DFT results

the gas-phase ion-pair formation e⁻ + Nb(NH2)3 → Nb(NH2)2⁺ + NH2⁻ + e⁻ by PBE0-D3(BJ)//ωB97X-D3(BJ) (remark: not checked against measurements) -> 0 K thermochemical limit for the reaction 9.59 eV